CaNaSb in P6₃/mmc by r2SCAN+rVV10 -> computed band gap 0.37 eV
SrHF in P4/nmm by r²SCAN -> bulk modulus 48 GPa
Sn₁₃Au₆Co₈Th₁₃ in R3 by r²SCAN -> largest atomic moment 1.91 μB, magnetisation 0.00 T, lead of parallel spins over the best other order -1 meV per magnetic atom
CdNbBr6 in P312 by r2SCAN+rVV10 -> volume 30.1 Å³/atom
Tl₃Pt₄Rb₃ in Cmmm by r²SCAN -> net magnetic moment 0.00 μB/atom
BaLaAlO4 in I4mm, compare: structure by PBEsol against the same structure -> energy in PBEsol above the lower structure in its try's report 39 meV per atom
MnRh₂Si in Fm-3m by r²SCAN -> shear modulus 73.7 GPa, Young's modulus 200 GPa
Mo4N3 in I4/mmm, no spin by r²SCAN -> volume 10.9 Å³/atom
RbBiHf2O6 in P4mm by HSEsol -> formation energy -2.74 eV/atom
Fe₂K₃Si₂O₈ in P-4 by GGA-PBE -> volume 16.1 Å³/atom
Ni₂Co₁₅Y₂ in C2/m by r²SCAN -> largest atomic moment 1.96 μB, magnetisation 1.28 T, size of the spin polarisation at Fermi level 66 %, lead of parallel spins over the best other order 100 meV per magnetic atom
LaRh2Sb2 in P4/nmm by r²SCAN -> density 8.97 g/cm³, cohesive energy 4.93 eV/atom, states at Fermi level 0.58 per eV per atom